We ran DFT (r2SCAN) on CuPdFe in #11 and found that its saturation magnetisation μ_0M_s is 0.99 T and its spin polarization of the density of states at the Fermi level is -36 %.

When RhVO4 in Cmmm is calculated with DFT (r2SCAN), the saturation magnetisation μ_0M_s is 0.039 T and the spin polarization of the density of states at the Fermi level is 55 %.

When Co2NiPt in Pmma is calculated with DFT (r2SCAN), the saturation magnetisation μ_0M_s is 1.21 T and the spin polarization of the density of states at the Fermi level is -60 %.

In experiments on Fe14La2C (phase not stated), the saturation moment per atom is 1.62 μB (4.2 K, applied field up to 7 T). We ran DFT (r2SCAN) on Fe14La2C in #136 and found that its saturation magnetisation μ_0M_s is 1.68 T and its spin polarization of the density of states at the Fermi level is -35 %.

We ran DFT (r2SCAN) on Fe8Nb3Ti in #160 and found that its saturation magnetisation μ_0M_s is 1.17 T and its spin polarization of the density of states at the Fermi level is 28 %.

We ran r2SCAN+U on Pu3AcTl2O12 in #12 and found that its saturation magnetisation μ_0M_s is 0.038 T.

When RuSnMnO6 in #102 is calculated with r2SCAN+U, the saturation magnetisation μ_0M_s is 0.12 T.

We ran DFT (r2SCAN) on La5GeSi2 in #140 and found that its saturation magnetisation μ_0M_s is 0.049 T and its spin polarization of the density of states at the Fermi level is 48 %.